Computed values

amorphous HfO₂ with 6.7 OH/nm², reaction O-H* + LaCp3 → O-La(C5H5)2* + CpH (LaCp3 = tris(cyclopentadienyl)lanthanum) at a full inhibitor layer of aniline (bound by aniline + OH* → C6H6N* + H2O; 4.2 per nm²), 1.19 nm² supercell, gas pressure 10 Pa by transition-state theory on ωB97M-V//r²SCAN+rVV10 (remark: not checked against measurements; a surface atom is drawn up, over an unknown barrier; an unconfirmed saddle; one patch of a glass that a learned potential made; with estimated vibrations) -> log10 of the forward rate constant from the adsorbed state (s⁻¹) at 250 °C -18.5
amorphous SiO₂ with 4.1 OH/nm², reaction Mo(MeCp)(CO)2(NO) → Mo(MeCp)(CO)(NO)* + CO (Mo(MeCp)(CO)2(NO) = dicarbonyl(methylcyclopentadienyl)(nitrosyl)molybdenum) at a full inhibitor layer of (dimethylamino)trimethylsilane (bound by SiMe3(NMe2) + H* → SiC3H9* + C2H7N; 2.8 per nm²), less one molecule per cell,, 1.45 nm² supercell, gas pressure 10 Pa by transition-state theory on ωB97M-V//r²SCAN+rVV10 (remark: not checked against measurements; an unconfirmed saddle; one patch of a glass that a learned potential made; the slab has a lower form; with estimated vibrations) -> log10 of the forward rate constant from the adsorbed state (s⁻¹) at 250 °C -1.4